DFT results

[harmonic transition-state theory on RPBE//rev-vdW-DF2] dissociation of adsorbed MoO(OH)Br2 into adsorbed MoO2Br2 and H on Mo(111) (remark: only an estimate, as no saddle converged): base-10 logarithm of the forward reaction rate constant in s⁻¹ at 200 °C = 8.3, base-10 logarithm of the forward reaction rate constant in s⁻¹ at 300 °C = 9.1, base-10 logarithm of the forward reaction rate constant in s⁻¹ at 400 °C = 9.6, base-10 logarithm of the per-site reverse rate constant in s⁻¹ at 300 °C and unit coverages = 0.0
[harmonic transition-state theory on r²SCAN+rVV10//rev-vdW-DF2] the reaction RuO(cod)* → Ru(cod)* + O* on Ru(0001), cod: 1,5-cyclooctadiene (remark: the same calculation in rev-vdW-DF2 missed its lab check on barriers): base-10 logarithm of the forward reaction rate constant in s⁻¹ at 200 °C = 9.9, base-10 logarithm of the forward reaction rate constant in s⁻¹ at 300 °C = 10.4, base-10 logarithm of the forward reaction rate constant in s⁻¹ at 400 °C = 10.8, base-10 logarithm of the per-site reverse rate constant in s⁻¹ at 300 °C and unit coverages = 8.2